A full inhibitor layer of pyridine (bound by pyridine + H* → C5H6N*) on amorphous TiO2 with 4.1 OH per nm² (1.46 nm² cell, 1.4 molecules per nm²) was studied in ωB97M-V//r2SCAN+rVV10 (remark: r2SCAN+rVV10 missed its lab check on layers' densities and losses; one more molecule would fit; one patch of a glass that a learned potential made), where its average energy change of the reaction per molecule equals -1.25 eV and its reaction energy for refilling the vacancy left by the most weakly bound molecule equals -1.05 eV.